At the r2SCAN + SOC level, triclinic C8H10O4 (space group No. 2) shows a valence spin splitting of 0.00 meV, a valence spin splitting coefficient α of 0.00 eV Å, a conduction spin splitting of 0.00 meV and a conduction spin splitting coefficient α of 0.00 eV Å.

At the r²SCAN level, hexagonal Zn5Ca (space group No. 191) shows a states at the Fermi level of 0.31 per eV per atom.

According to r2SCAN+rVV10, orthorhombic RbH2SeI (space group No. 51) has a band centre from the valence band top (filled shells, I 5p) of -0.59 eV.

At the r²SCAN level, orthorhombic Cu2SrBaAs4 (space group No. 38) shows an elastic constant (C11) of 114 GPa, an elastic constant (C12) of 56.9 GPa, an elastic constant (C13) of 31.4 GPa, an elastic constant (C22) of 95.6 GPa, an elastic constant (C23) of 40.2 GPa and an elastic constant (C33) of 120 GPa.

At the r²SCAN level, monoclinic CaSrRb2F6 (space group No. 14) shows a quadrupole coupling size (Sr) of 6.20 MHz, a highest NQR line (Sr) of 1.03 MHz, a field gradient Vzz (Ca) of 0.28 ×10²¹ V/m², a field gradient's asymmetry (Ca) of 0.23, a quadrupole coupling size (Ca) of 0.273 MHz and a highest NQR line (Ca) of 0.058 MHz.

According to r2SCAN+U, monoclinic VTiO4 (space group No. 6) has an elastic constant (C11) of 344 GPa, an elastic constant (C12) of 119 GPa, an elastic constant (C13) of 152 GPa, an elastic constant (C22) of 332 GPa, an elastic constant (C23) of 107 GPa and an elastic constant (C33) of 198 GPa.

At the r²SCAN level, cubic ScTl3F6 (space group No. 225) shows a mean Bader basin volume (Tl) of 30.3 Å³, a mean Bader basin volume (Sc) of 7.9 Å³ and a mean Bader basin volume (F) of 16.1 Å³.

At the r2SCAN+rVV10 level, monoclinic C8H12Cl2O4 (space group No. 14) shows an electrons per atom (filled shells, Cl 3p) of 5.1 and a band centre from the valence band top (filled shells, Cl 3p) of -1.64 eV.

According to r²SCAN, Li2ScGaCl6 (space group R3) has a volume of 23 Å³ per atom.

At the r²SCAN level, tetragonal SnSrN2 (space group No. 122) shows a nearest neighbours (Sn–N) of 2.08 Å and a nearest neighbours (Sr–N) of 2.58 Å.

According to r2SCAN+rVV10 shifted to the HSE06 gap, triclinic In2(N2H6)F8·2H2O (space group No. 2) has a refractive index at 589 nm (at 37° from b) of 1.47, a refractive index at 589 nm (at 40° from a) of 1.49 and a refractive index at 589 nm (at 57° from c) of 1.50.

According to r²SCAN, hexagonal TaAuS2 (space group No. 187) has a wavelength (dip in reflectance) of 450 nm and a reflectance (dip in reflectance) of 26 %.